[r2SCAN+rVV10//rev-vdW-DF2] reaction dmpd* + O* → CH3C(CH)CHC(CH2)CH3* + OH* on Ru(10-15), dmpd: 2,4-dimethylpentadienyl (remark: not checked against measurements): reaction energy for separately adsorbed reactants and products = 0.74 eV